First-principles data

Within DFT-r2SCAN, rhombohedral CsVF6 (cesium hexafluorovanadate(V)) in R-3, no. 148 is found to have a formation energy of -3.08 eV/atom. Within DFT-r2SCAN, CaZnWO5 in C2/m is found to have a formation energy of -2.42 eV/atom. trigonal Ba8RuTa15O48 in P312, no. 149 was studied in PBE0, where its formation energy equals -3.04 eV/atom. Within DFT-r2SCAN, orthorhombic BaLa3Cu2N4 in Amm2, no. 38 is found to have a formation energy of -0.99 eV/atom. Within DFT-HSE06, cubic ZrRu6AlC2 in Fm-3m, no. 225 is found to have a formation energy of -0.36 eV/atom. Within DFT-r2SCAN, monoclinic NbSbO4 in C2/c, no. 15 is found to have a formation energy of -2.20 eV/atom. Within r²SCAN+rVV10, chalcopyrite InAlAs2 in I-42d is found to have a formation energy of -0.48 eV/atom. tetragonal Cu2HgGa in P4/nmm, no. 129 was studied in DFT-r2SCAN, where its formation energy equals 0.06 eV/atom.